Task: estimate the PBEsol ΔSCF on r2SCAN+rVV10 geometries result for a Si atom (bonded to 2 N and 2 C) of intact adsorbed SiMe2(NMe2)2 on dried a-SiO2 slab with a free OH coverage of 1.4 nm⁻² and strained Si exposed at the surface (coverage 0.69 per nm²) (remark: its lab check passed, but had no case like this; one small patch, and a learned potential made the glass; the surface is metastable, as it has a lower form).
Answer: Si 2p3/2 XPS binding energy referred to the vacuum level of the surface before adsorption and calibrated to a single measured peak 107.33 eV and ΔBE(Si 2p3/2) vs. the substrate peak -1.24 eV

Q: What does HSE06 ΔSCF on r2SCAN+rVV10 geometries give for a surface O atom (bonded to 2 Al, and to Mg of the adsorbate; level with the adsorbate-free surface's top heavy atom) beside the adsorbed product of the step O-H* + MgCp2 → O-Mg(C5H5)* + CpH on hydroxylated α-Al2O3(0001) (15.3 bridging OH/nm²) (coverage 0.73 per nm²) (remark: its lab check passed, but had no case like this; the product may have lower forms)?
A: The O 1s XPS binding energy referred to the vacuum level of the surface before adsorption and calibrated to a single measured peak is 532.94 eV and the ΔBE(O 1s) vs. the substrate peak is -1.21 eV.

Task: estimate the r2SCAN ΔSCF result for an O atom (neighbours Zn at 1.99 Å (which has 3 O), Ga at 1.99 Å (5 O), Ga at 2.05 Å (5 O), In at 2.20 Å (6 O); 2.74 Å from the defect) at an O vacancy (charge 0; the missing O was bonded to 1 Ga and 2 Zn; nearest metals Ga at 1.5 Å, Zn at 1.7 Å, Zn at 1.9 Å, Ga at 2.7 Å and Ga at 2.7 Å) in amorphous InGaZnO4 (cooled at 270 K/ps) (remark: not checked against measurements; a learned potential made the glass; includes a lasting rearrangement of the glass).
Answer: ΔEB(O 1s) with respect to the pristine-film O average 0.48 eV

Q: What does harmonic transition-state theory on r2SCAN+rVV10//rev-vdW-DF2 give for the reaction CH3OH* → CH3O* + H* on N-terminated ε-TaN(10-11) (remark: the same calculation in rev-vdW-DF2 missed its lab check on barriers)?
A: The lg(k_fwd/s⁻¹) at 200 °C is 11.6, the lg(k_fwd/s⁻¹) at 300 °C is 11.7, the lg(k_fwd/s⁻¹) at 400 °C is 11.8, the log10 of the site-normalized backward rate constant in s⁻¹ at unit coverages, 300 °C is -4.9 and the log10 of the reaction probability per gas-surface collision at 300 °C is 0.0.

Q: What does transition-state theory on ωB97M(2)//PBE0-D3(BJ) give for the gas-phase reaction CrO2(NMe2)2 → CrO2H(NMe2) + MeN=CH2 (remark: not checked against measurements)?
A: The log10[k∞(200 °C)/s⁻¹] is -10.1, the log10[k∞(300 °C)/s⁻¹] is -6.0 and the log10[k∞(400 °C)/s⁻¹] is -3.1.

Q: What does PBE0-D3(BJ) give for gaseous ReCl2?
A: The Re-L bond length (L bound through Cl) is 2.277 Å, the IAO partial charge of the central Re atom is 0.94 e and the net atomic charge of the central rhenium atom by Bader partitioning is 1.17 e.

Q: What does LAK on r2SCAN geometries give for an In atom (neighbours O at 2.17, 2.19, 2.21, 2.29, 2.29 and 2.34 Å; nearest metal Ga at 3.18 Å; 2.3 Å from the defect) at an O vacancy holding one H (charge 0; as H on metal; the missing O was bonded to 1 In, 2 Ga and 1 Zn; nearest metals Ga at 1.8 Å, Zn at 2.1 Å, In at 2.3 Å, Ga at 2.5 Å and Ga at 3.5 Å) in a-InGaZnO (In:Ga:Zn = 1:4:1) (remark: not checked against measurements; a learned potential made the glass; it may ionize in a larger cell; the isotropic part lacks core polarization; this form is never the stable one in HSE06)?
A: The isotropic part of the ¹¹⁵In hyperfine tensor is 226 MHz, the principal hyperfine parameter Aii of ¹¹⁵In (smallest in magnitude) is 224 MHz, the intermediate-magnitude principal value of the ¹¹⁵In hyperfine tensor is 224 MHz and the ¹¹⁵In hyperfine coupling tensor principal component (largest in magnitude) is 230 MHz.

Q: What does vdW-DF2 give for Mo(NMe2)4 adsorbed on bare Cu(111) (coverage 0.67 per nm², intact)?
A: The closest bonding distance of adsorbate Mo to surface Cu is 2.94 Å.

Task: estimate the HISS + one-dimensional multiphonon theory with HSE06 coupling result for a complex of H in an interstitial position and H in an interstitial position in 4H-SiC (net spin 1 μB at charge -1 and 0 μB at charge -2) (remark: one charge is never the lowest (negative U); the pair isn't bound at some charges; such values missed their lab check badly, and real capture can be far faster).
Answer: direct nonradiative multiphonon electron capture cross section at room temperature, initial charge state -1 9.1e-19 cm²

Q: What does ωB97M-V//PBE0-D3(BJ) give for the gas-phase reaction Mo(OEt)6 → MoH(OEt)5 + MeCHO (remark: not checked against measurements)?
A: The enthalpy of activation at 298 K (one step) is 178.6 kJ mol⁻¹, the Gibbs activation energy of the one-step reaction at 298 K and 1 bar is 179 kJ mol⁻¹, the Gibbs activation energy of the one-step reaction at 500 K and 1 bar is 179 kJ mol⁻¹ and the Gibbs activation energy of the one-step reaction at 700 K and 1 bar is 178 kJ mol⁻¹.

Task: estimate the HSE06 ΔSCF on r2SCAN+rVV10 geometries result for an N atom (in C6H15HfN2; bonded to 2 C and Hf, and to Hf of the surface; N-C 1.47 to 1.49 Å, N-Hf 2.16 Å, N-surface Hf 2.49 Å) of the adsorbed product of the step O-Hf(NEtMe)3* → O-Hf(NEtMe)(NMeCHMe)* + HNEtMe (earlier: Hf(NEtMe)4 binds at O-H and loses NEtMe as HNEtMe) on monoclinic HfO2(-111) hydroxylated to 2.3 bridged and 2.3 terminal OH groups/nm² (coverage 0.76 per nm²) (remark: its lab check passed, but had no case like this; the product may have lower forms).
Answer: N 1s XPS binding energy referred to the vacuum level of the surface before adsorption and calibrated to a single measured peak 403.35 eV

Task: estimate the ωB97M-V//ωB97X-D3(BJ) result for gaseous MoO(NH2)2⁻ (doublet, anion of: diamidooxomolybdenum).
Answer: ΔE_elec (quartet − doublet) 0.35 eV

Task: estimate the a collision-limit estimate on ωB97M-V//PBE0-D3(BJ) result for the gas-phase reaction Si(OMe)3(Me-amd) → Si(OMe)3 + Me-amd (Me-amd: N,N'-dimethylacetamidinato) (remark: not checked against measurements).
Answer: upper limit of log10 k∞ (k∞ in s⁻¹) at 200 °C -27.8, upper limit of log10 k∞ (k∞ in s⁻¹) at 300 °C -19.4 and upper limit of log10 k∞ (k∞ in s⁻¹) at 400 °C -13.4

Q: What does ωB97M-V/SMD//B3LYP-D4 with no outer waters give for the aqueous conversion of [As(C2H4NO2)(OH)2] (seesaw, singlet, ligand bound by 1 amine N and 1 carboxyl O) to [AsO(C2H4NO2)] (trigonal pyramidal, singlet, ligand bound by 1 amine N and 1 carboxyl O) (balanced by liquid water; ligand, in any protonation state: glycinate) (remark: not checked against measurements)?
A: The ΔG°(25 °C) is 9.7 kJ mol⁻¹.

Q: What does PBE0-D3(BJ)//ωB97X-D3(BJ) give for gaseous OsOF4 (name: tetrafluorooxoosmium)?
A: The electronic energy of the triplet state with respect to the singlet state is 0.40 eV.

Task: estimate the harmonic transition-state theory on optB88-vdW//rev-vdW-DF2 result for loss of one Cl atom from adsorbed RuCl4 to the surface, forming RuCl3* and Cl*, on Al-terminated RuAl(100) (remark: the same calculation in rev-vdW-DF2 missed its lab check on barriers; a bond is so stretched that an adsorbate may be little more than its pieces).
Answer: log10 of the site-normalized backward rate constant in s⁻¹ at unit coverages, 300 °C 5.0